formula	symmetry	system	theory	result
NiAs-type molybdenum mononitride	P63/mmc	+1% uniaxial strain along [1-100]	PET-OMAD-S (machine-learned potential)	energy relative to the unstrained structure 1.106 meV per atom; uniaxial stress (tension positive) 3.634 GPa
AlBNAs	P-6m2	-1% uniaxial strain along [11-20]	PET-OMat-S+D3(BJ) (machine-learned potential)	energy relative to the unstrained structure 1.556 meV per atom; uniaxial stress (tension positive) -3.360 GPa
rhombohedral Al2AsSb	R3m	+1.5% biaxial strain in the (0001) plane, other dimensions held	PET-OMat-S (machine-learned potential)	energy relative to the unstrained structure 4.967 meV per atom; direction-averaged in-plane stress σip (positive for tension) 1.904 GPa
dhcp Al	P63/mmc	+1.5% shear strain between [1-100] and [11-20]	EAM (force field)	energy relative to the unstrained structure 0.416 meV per atom; tangential stress 0.535 GPa
CrB-type yttrium monosilicide	-	-1.2% biaxial strain in the (100) plane	MACE-MPA-0 (machine-learned potential)	energy relative to the unstrained structure 3.133 meV per atom; direction-averaged in-plane stress σip (positive for tension) -1.972 GPa
monoclinic Al6PAs5	Pm	-1.5% biaxial strain in the (001) plane	GFN1-xTB (tight binding)	energy relative to the unstrained structure 4.245 meV per atom; direction-averaged in-plane stress σip (positive for tension) -2.145 GPa
tetragonal Ga2PSb	P-4m2	+1% biaxial strain in the (001) plane	PBE+D3(BJ)	energy relative to the unstrained structure 1.554 meV per atom; direction-averaged in-plane stress σip (positive for tension) 1.014 GPa
hexagonal Ti3Pt3GeSi2	P-62m	+1% biaxial strain in the (0001) plane	PET-OMat-S (machine-learned potential)	energy relative to the unstrained structure 1.842 meV per atom; direction-averaged in-plane stress σip (positive for tension) 1.779 GPa
trigonal Pt5S7Se3	P3m1	-1.6% uniaxial strain along [1-100]	rev-vdW-DF2	energy relative to the unstrained structure 2.134 meV per atom; uniaxial stress (tension positive) -2.228 GPa
tetragonal NaLiCu2Se2 (sodium lithium copper selenide)	P4mm	-3% uniaxial strain along [001]	PW91	energy relative to the unstrained structure 0.895 meV per atom; uniaxial stress (tension positive) -0.506 GPa
3C-aluminum nitride	-	+2.4% uniaxial strain along [111]	DFT (PBEsol)	energy relative to the unstrained structure 7.640 meV per atom; uniaxial stress (tension positive) 9.834 GPa
rhombohedral InGaO3 (indium gallium oxide)	R-3	-1.5% uniaxial strain along [11-20]	PET-OMat-S (machine-learned potential)	energy relative to the unstrained structure 1.637 meV per atom; uniaxial stress (tension positive) -2.981 GPa
trigonal indium oxide	P3121	-0.5% biaxial strain in the (11-20) plane	DFT (PBEsol)	energy relative to the unstrained structure 0.589 meV per atom; direction-averaged in-plane stress σip (positive for tension) -1.278 GPa
hexagonal ZrWC2 (zirconium tungsten carbide)	P-6m2	+1.2% biaxial strain in the (0001) plane	SevenNet-l3i5 (machine-learned potential)	energy relative to the unstrained structure 5.345 meV per atom; direction-averaged in-plane stress σip (positive for tension) 5.761 GPa
trigonal In3AlGa2P6 (indium aluminum gallium phosphide)	P31m	-1% biaxial strain in the (0001) plane	PET-OMat-S (machine-learned potential)	energy relative to the unstrained structure 2.270 meV per atom; direction-averaged in-plane stress σip (positive for tension) -1.544 GPa
cadmoselite (cadmium selenide)	-	+1.5% biaxial strain in the (0001) plane	DFT (r2SCAN)	energy relative to the unstrained structure 3.283 meV per atom; direction-averaged in-plane stress σip (positive for tension) 1.202 GPa
Sb2O3	Pccn	+4.5% biaxial strain in the (001) plane, other dimensions held	MACE-MPA-0 (machine-learned potential)	energy relative to the unstrained structure 11.30 meV per atom; direction-averaged in-plane stress σip (positive for tension) 1.814 GPa
cubic silver selenide	Fm-3m	-1.2% biaxial strain in the (001) plane	DFT (PBE)	energy relative to the unstrained structure 0.148 meV per atom; direction-averaged in-plane stress σip (positive for tension) -0.094 GPa
LiYPCl	R3m	+1.5% biaxial strain in the (0001) plane	r2SCAN+rVV10	energy relative to the unstrained structure 3.392 meV per atom; direction-averaged in-plane stress σip (positive for tension) 1.665 GPa
Pb2SnSe2Te	I4mm	-0.75% uniaxial strain along [100]	DFT (PBE)	energy relative to the unstrained structure 0.277 meV per atom; uniaxial stress (tension positive) -0.373 GPa
rhombohedral RuIr3O8 (ruthenium iridium oxide)	R-3	-2.4% biaxial strain in the (0001) plane	AM05	energy relative to the unstrained structure 23.25 meV per atom; direction-averaged in-plane stress σip (positive for tension) -16.55 GPa
orthorhombic TiVSi4 (titanium vanadium silicide)	Amm2	+1.5% uniaxial strain along [001]	PET-OMat-S (machine-learned potential)	energy relative to the unstrained structure 1.611 meV per atom; uniaxial stress (tension positive) 2.449 GPa
trigonal CdZn4S5 (cadmium zinc sulfide)	P3m1	+2% biaxial strain in the (0001) plane	SevenNet-l3i5+D3(BJ) (machine-learned potential)	energy relative to the unstrained structure 6.153 meV per atom; direction-averaged in-plane stress σip (positive for tension) 2.333 GPa
orthorhombic Sn2S3Se	Ima2	-0.5% biaxial strain in the (001) plane	PET-OMat-S (machine-learned potential)	energy relative to the unstrained structure 0.335 meV per atom; direction-averaged in-plane stress σip (positive for tension) -0.421 GPa
trigonal Ga8TeSe7	P3m1	+1.5% uniaxial strain along [11-20], other dimensions held	PET-OMat-S+D3(BJ) (machine-learned potential)	energy relative to the unstrained structure 1.488 meV per atom; uniaxial stress (tension positive) 1.248 GPa
CsH2PO4	P21/m	+1.12% shear strain between [001] and [010]	SevenNet-0 (machine-learned potential)	energy relative to the unstrained structure -1.407 meV per atom; tangential stress -0.158 GPa
KMgP	P4/nmm	-4.5% biaxial strain in the (110) plane	DFT (PBEsol)	energy relative to the unstrained structure 27.27 meV per atom; direction-averaged in-plane stress σip (positive for tension) -4.346 GPa
laitakarite (Bi4Se3)	-	+3% biaxial strain in the (11-20) plane	GFN1-xTB (tight binding)	energy relative to the unstrained structure 15.78 meV per atom; direction-averaged in-plane stress σip (positive for tension) 2.628 GPa
trigonal GaAlAsSb	P3m1	+1.6% biaxial strain in the (0001) plane	DFT (LDA)	energy relative to the unstrained structure 5.821 meV per atom; direction-averaged in-plane stress σip (positive for tension) 2.266 GPa
HfSn3Se8	-	sheet, -1% biaxial strain in its plane	DFT (PBEsol)	energy relative to the unstrained structure 2.165 meV per atom; mean in-plane stress (σxx + σyy)/2 (negative in compression) -0.810 N/m
ZrTi3O8	P-4m2	+1.5% uniaxial strain along [110]	DFT (PBEsol)	energy relative to the unstrained structure 1.215 meV per atom; uniaxial stress (tension positive) 2.261 GPa
rhombohedral WCo2Ni2Si7 (tungsten cobalt nickel silicide)	R3m	-0.5% biaxial strain in the (0001) plane	SevenNet-l3i5 (machine-learned potential)	energy relative to the unstrained structure 0.460 meV per atom; direction-averaged in-plane stress σip (positive for tension) -1.088 GPa